Simulation summary

Q: What does r2SCAN meta-GGA give for a Zn atom (neighbours O at 1.94, 2.02, 2.08 and 2.24 Å; H at 1.78 Å; nearest metal Zn at 2.93 Å; 1.78 Å from the defect) at interstitial H (charge -1; as H on metal; nearest metals Zn at 1.8 Å, Ga at 1.8 Å, In at 2.1 Å, In at 2.7 Å and Zn at 3.1 Å) in amorphous InGaZnO4 (remark: not checked against measurements; a learned potential made the glass; usually not the lowest form at this charge; without the cell's charged background, about 0.2 eV higher per unit of positive charge; with the core hole its sign may differ)?
A: The initial-state Zn 1s binding-energy shift (relative to its element's mean in the defect-free film) is -0.41 eV and the initial-state Zn 1s binding-energy shift (relative to the same atom without the defect) is -0.27 eV.